Simulation summary

When a random atom in InGaZnO4 with an amorphous structure (in the absence of defects) is calculated with LAK ΔSCF on r2SCAN geometries (remark: not checked against measurements; a learned potential made the glass), the core-level O 1s binding-energy shift (relative to its element's mean in the defect-free film, mean over the 7 sites where it's bonded to 1 In, 1 Ga and 2 Zn) is 0.02 eV, the core-level Zn 2p binding-energy shift (relative to its element's mean in the defect-free film, mean over 16 sites) is -0.09 eV, the core-level Zn 2p binding-energy shift (relative to its element's mean in the defect-free film, lowest of 16 sites) is -0.55 eV, the core-level Zn 2p binding-energy shift (relative to its element's mean in the defect-free film, highest of 16 sites) is 0.65 eV, the scatter (1σ) of the core-level Zn 2p binding-energy shift (over 16 sites) is 0.34 eV and the core-level Zn 2p binding-energy shift (relative to its element's mean in the defect-free film, mean over the 10 sites where it's bonded to 4 O) is -0.10 eV.